Simulation summary

Within hybrid DFT (HSE06), HfSiC2 [Pmc21] is found to have a formation energy from the elements of -0.22 eV per atom. Within PET-OMAD-S (machine-learned potential), Li2GeSe3 [Imm2] is found to have a formation energy from the elements of -0.75 eV per atom. CaGaAlSe2S2 [P21] was studied in PET-OMat-S (machine-learned potential), where its formation energy from the elements equals -1.12 eV per atom. Within hybrid DFT (HSE06), gallium aluminum nitride (Ga5AlN6) [P3m1] (remark: doubtful: it includes the strain energy of another functional's geometry) is found to have a formation energy from the elements of -0.75 eV per atom.